derived from r2SCAN and from AFQMC on cohesion (with the RPA's size correction) gives LiBC in P63/mmc a volume-normalised AFQMC cohesive energy of 0.724 eV/Å³. derived from r2SCAN and from AFQMC on cohesion (with the RPA's size correction) predicts that cadmium cyanamide (CdCN$_2$) in R-3m has a volume-normalised AFQMC cohesive energy of 0.342 eV/Å³.